First-principles data

PBE0-D3(BJ)//ωB97X-D3(BJ) predicts that the reaction CF3COOH(g) + e⁻ → CF2C(O)OH⁺(g) + F⁻(g) + e⁻ (parent molecule: trifluoroacetic acid) (remark: not checked against measurements) has a thermochemical threshold energy at 0 K of 10.62 eV.
DFT-r2SCAN gives a Cr_Ta center in alpha-Ta (remark: the same calculation in PBEsol missed its lab check) an isotropic principal value of the elastic dipole (positive if it expands the crystal) of -5.2 eV.
CCSD(T)//ωB97X-D3(BJ) predicts that electron-impact polar dissociation of Pt(CO) gas to Pt⁻ + CO⁺ (remark: not checked against measurements; includes a large, rough spin-orbit shift) has a thermochemical threshold energy at 0 K of 14.74 eV.
DFT-HSE06 gives a C_O-H_i pair in sapphire (Al2O3) (in its lowest form at each charge) (remark: the supercell may bias an open shell's anisotropy; not checked against measurements) a transition level above the valence band top at a hydrostatic volume change of -1.5% (0/-1) of 3.663 eV, a transition level above the valence band top at a hydrostatic volume change of +1.5% (0/-1) of 3.583 eV, a transition level above the valence band top at -2% biaxial strain in the (001) plane (0/-1) of 3.729 eV, a transition level above the valence band top at +2% biaxial strain in the (001) plane (0/-1) of 3.335 eV, a transition level above the valence band top at -1% strain under uniaxial stress along [100] in the most favourable orientation (0/-1) of 3.656 eV and a transition level above the valence band top at +1% strain under uniaxial stress along [100] in the most favourable orientation (0/-1) of 3.588 eV.